Task: estimate the SevenNet-0+D3(BJ) (machine-learned potential) result for ScInGa2O6 [R3, rhombohedral] ((0001) in-plane biaxial strain of -1.5%).
Answer: total energy per atom referenced to zero strain 5.314 meV atom⁻¹ and average of the two in-plane principal stresses (tension taken as positive) -5.178 GPa

Q: What does PBE+D3(BJ) give for trigonal Te (uniaxial [11-20] strain of +1.5%, laterally clamped)?
A: The total energy per atom referenced to zero strain is 1.260 meV atom⁻¹.

Task: estimate the DFT (PBEsol) result for α′-CoFe ((001) in-plane biaxial strain of -2.4%) (remark: doubtful).
Answer: total energy per atom referenced to zero strain 10.32 meV atom⁻¹

Q: What does rev-vdW-DF2 give for Sn2Ge3Te5 [C2/m] (+1.5% biaxial strain in the (001) plane)?
A: The total energy per atom referenced to zero strain is 3.890 meV atom⁻¹ and the average of the two in-plane principal stresses (tension taken as positive) is 1.343 GPa.

Task: estimate the PET-OMAD-S (machine-learned potential) result for TaWMo2 [P2/m, monoclinic] ((001) in-plane biaxial strain of +2%).
Answer: total energy per atom referenced to zero strain 13.35 meV atom⁻¹ and average of the two in-plane principal stresses (tension taken as positive) 6.692 GPa

Task: estimate the DFT (PBE) result for zinc blende BP [F-43m, cubic] ((001) in-plane biaxial strain of +1.5%).
Answer: total energy per atom referenced to zero strain 6.112 meV atom⁻¹ and average of the two in-plane principal stresses (tension taken as positive) 5.419 GPa

Q: What does DFT (PBEsol) give for NaLaHf2O6 [I-42m] (+2% uniaxial strain along [001]) (remark: doubtful)?
A: The total energy per atom referenced to zero strain is 4.636 meV atom⁻¹.

Q: What does PET-OMat-S (machine-learned potential) give for Zn4InGaO7 [P63/mmc] (+1.2% biaxial strain in the (0001) plane)?
A: The total energy per atom referenced to zero strain is 2.579 meV atom⁻¹ and the average of the two in-plane principal stresses (tension taken as positive) is 2.741 GPa.

Q: What does PET-MAD-S 1.6 (machine-learned potential) give for GaAlNAs [P3m1, trigonal] ((0001) in-plane biaxial strain of -3%)?
A: The total energy per atom referenced to zero strain is 17.73 meV atom⁻¹ and the average of the two in-plane principal stresses (tension taken as positive) is -5.922 GPa.

Q: What does DFT (PBE) give for Ni2P [P-62m] (-3.6% uniaxial strain along [0001], other dimensions held) (remark: doubtful)?
A: The total energy per atom referenced to zero strain is 10.99 meV atom⁻¹.

Q: What does PET-OMAD-S (machine-learned potential) give for KNaMg2As2 [P4mm, tetragonal] (+3% (100) biaxial strain, out-of-plane dimension fixed)?
A: The total energy per atom referenced to zero strain is 9.343 meV atom⁻¹ and the average of the two in-plane principal stresses (tension taken as positive) is 1.822 GPa.

Task: estimate the PET-OMAD-S (machine-learned potential) result for SrPbSiGeO6 [Pmmm, orthorhombic] ((001) in-plane biaxial strain of +3%).
Answer: total energy per atom referenced to zero strain 24.34 meV atom⁻¹ and average of the two in-plane principal stresses (tension taken as positive) 11.59 GPa

Q: What does r2SCAN+rVV10 give for HfZrN [Cmmm, orthorhombic] ((100) in-plane biaxial strain of -1.6%) (remark: doubtful: it includes the strain energy of another functional's geometry)?
A: The total energy per atom referenced to zero strain is 20.42 meV atom⁻¹.

Q: What does Stillinger-Weber (force field) give for Zn6S5Te [Cm] (-2% uniaxial strain along [100])?
A: The total energy per atom referenced to zero strain is 2.366 meV atom⁻¹ and the uniaxial stress σ (positive in tension) is -1.764 GPa.

Q: What does DFT (LDA) give for Ga2CS [P3m1, trigonal] (+3.6% (10-10) biaxial strain, out-of-plane dimension fixed)?
A: The total energy per atom referenced to zero strain is 25.38 meV atom⁻¹ and the average of the two in-plane principal stresses (tension taken as positive) is 6.571 GPa.

Q: What does MACE-MPA-0 (machine-learned potential) give for Ce2SrPbO6 [R3, rhombohedral] (-3% (11-20) biaxial strain, out-of-plane dimension fixed)?
A: The total energy per atom referenced to zero strain is 20.44 meV atom⁻¹ and the average of the two in-plane principal stresses (tension taken as positive) is -7.048 GPa.

Task: estimate the SevenNet-0 (machine-learned potential) result for Pb3ZrTi2O9 [P4mm, tetragonal] ((100) in-plane biaxial strain of +1.2%).
Answer: total energy per atom referenced to zero strain 1.378 meV atom⁻¹ and average of the two in-plane principal stresses (tension taken as positive) 1.247 GPa

Task: estimate the DFT (PBE) result for In5PAs4 [I-4m2, tetragonal] (+4.5% (001) biaxial strain, out-of-plane dimension fixed).
Answer: total energy per atom referenced to zero strain 36.69 meV atom⁻¹ and average of the two in-plane principal stresses (tension taken as positive) 4.093 GPa

Q: What does MACE-MPA-0 (machine-learned potential) give for CaLa2TiO6 [P21/c] (+1.5% uniaxial strain along [010])?
A: The total energy per atom referenced to zero strain is 1.445 meV atom⁻¹ and the uniaxial stress σ (positive in tension) is 2.254 GPa.

Q: What does DFT (PBE) give for SiO2 [Cc, monoclinic] (ε_[010] = +2%, uniaxial)?
A: The total energy per atom referenced to zero strain is 0.581 meV atom⁻¹ and the uniaxial stress σ (positive in tension) is 0.578 GPa.

Q: What does DFT (PBEsol) give for Ruddlesden-Popper Ba2ZrS4 ((001) in-plane biaxial strain of +1%)?
A: The total energy per atom referenced to zero strain is 2.135 meV atom⁻¹ and the average of the two in-plane principal stresses (tension taken as positive) is 1.275 GPa.

Q: What does rSCAN give for KMgSb [P4/nmm] (-1.5% biaxial strain in the (001) plane)?
A: The total energy per atom referenced to zero strain is 2.647 meV atom⁻¹ and the average of the two in-plane principal stresses (tension taken as positive) is -0.885 GPa.

Q: What does PET-OMat-S (machine-learned potential) give for V3Mn3Sn2 [P-6m2, hexagonal] ((0001) in-plane biaxial strain of +0.8%)?
A: The total energy per atom referenced to zero strain is 1.093 meV atom⁻¹ and the average of the two in-plane principal stresses (tension taken as positive) is 1.508 GPa.

Task: estimate the MACE-MPA-0 (machine-learned potential) result for Nb5O12 [C2, monoclinic] ((100) in-plane biaxial strain of -0.8%) (remark: doubtful: it relaxed to a cell whose proportions differ from the given one's by over 8%).
Answer: total energy per atom referenced to zero strain 0.478 meV atom⁻¹ and average of the two in-plane principal stresses (tension taken as positive) -0.576 GPa